According to DFT (r2SCAN), Be4IBrF6 in Cm has an ε_∞ (r2SCAN) of 2.23.

At the DFT (r2SCAN) level, monoclinic Y2O6S in C2/c shows a theoretical density of 4.79 g cm⁻³, a signed distance to the hull of all other phases (positive above) of -56 meV atom⁻¹ and an E_coh of 6.09 eV per atom.